Computed values

Ta2Mn3Be [R-3m, #166] | LDA (remark: doubtful: it includes the strain energy of another functional's geometry) | formation enthalpy -0.26 eV atom⁻¹
Sr2LuWO6 [C2/m, #12] | MS-B86bl | formation enthalpy -2.70 eV atom⁻¹